Q: What does HISS give for an ordinary bond between two Si atoms near the boundary between SiO2 and Si0.75Ge0.25(001) epitaxially strained to Si (1.4 Å from interface 1 on the Si0.75Ge0.25 side, at a site with 1 O and 3 Si nearest neighbours) (remark: one site in one model; one charge is only metastable; the same calculation in HSE06 missed its lab check)?
A: The E_t − E_v (+2/0), Si0.75Ge0.25 is -0.73 eV.

Task: estimate the r2SCAN meta-GGA result for interstitial H near the interface of fully strained Si0.75Ge0.25 on Si(001) (8.3 Å deep in Si0.75Ge0.25 from interface 1, bonded to 2 Si in the +1 charge state and to 1 Si in the -1 state) (remark: one site in one model; a metastable level in HSE06; the same calculation in HSE06 missed its lab check).
Answer: E_t − E_v (+1/0), Si0.75Ge0.25 0.41 eV and E_t − E_v (0/-1), Si0.75Ge0.25 0.09 eV

Task: estimate the HISS result for interstitial H near the interface of HfO2/SiO2 on Si0.75Ge0.25(001) strained to Si (0.6 Å into the amorphous SiO2 from interface 4, the lower (001) face of Si0.75Ge0.25 against SiO2, bonded to 2 Si at charge +1, bonded to 1 Si at charge -1) (remark: one site in one model; a metastable level in HSE06; its depth differs with its charge; the same calculation in HSE06 missed its lab check).
Answer: E_t − E_v (+1/-1), Si0.75Ge0.25 0.65 eV